Calculated properties

- F6 Ni1 Tc1 [Pn-3]: r2SCAN+U volume 13.3 Å³/atom
- LuY2O4F [C2/m]: hybrid DFT (HSE06) volume 14.9 Å³/atom
- ScCoC2 [Amm2]: DFT (r2SCAN) volume 10.4 Å³/atom
- Hf4CuP4 [P-6m2]: DFT (r2SCAN) volume 16.9 Å³/atom